At the r2SCAN meta-GGA level, Mg$_{5}$HfIr$_{6}$ (Cmmm) shows a Hf-site V$_{zz}$ of -1.12 ×10²¹ V/m², an EFG asymmetry parameter η at the Hf site of 0.25, a Hf quadrupolar coupling magnitude of 91.3 MHz and a highest nuclear quadrupole resonance frequency of hafnium of 19.4 MHz.
According to r2SCAN meta-GGA, Ti$_{3}$Ir$_{2}$Au$_{3}$ (P-62m) has an Ir-site V$_{zz}$ of 3.91 ×10²¹ V/m² and an EFG asymmetry parameter η at the Ir site of 0.00.
At the r2SCAN meta-GGA level, Nb$_{3}$AuSn (P2$_{1}$/m) shows an Au-site V$_{zz}$ of -13.9 ×10²¹ V/m², an EFG asymmetry parameter η at the Au site of 0.17, an Au quadrupolar coupling magnitude of 184 MHz and a highest nuclear quadrupole resonance frequency of gold of 92.5 MHz.
According to r2SCAN meta-GGA, pyrite-type IrTe$_{2}$ has an Ir-site V$_{zz}$ of -3.45 ×10²¹ V/m², an EFG asymmetry parameter η at the Ir site of 0.00, an Ir quadrupolar coupling magnitude of 68.2 MHz and a highest nuclear quadrupole resonance frequency of iridium of 34.1 MHz.